Computed values

Within GGA-PBEsol, SnGe2CSi8 (space group Cm) (remark: doubtful: it includes the strain energy of another functional's geometry) is found to have a SnGe3Si8–SnC3Si8 mixing energy (P1 endmembers as reference) of 96.43 meV per atom.